Simulation summary

Q: What does PBEsol give for MnCoF$_4$ (space group Cmmm) (-1.6% strain applied along the [100] axis)?
A: The V/N is 11.9 Å³ per atom.

Task: estimate the CHGNet 0.3.0 (machine-learned potential) result for ZrTi3Si2Ge2 (space group Pm) (at 8 GPa).
Answer: V/N 15.4 Å³ per atom